* HfZrSn2S8 in C2/m: r2SCAN-L (remark: doubtful: it includes the strain energy of another functional's geometry) ΔE_mix vs. P2/m ZrSnS4 and P2/m HfSnS4 0.238 meV atom⁻¹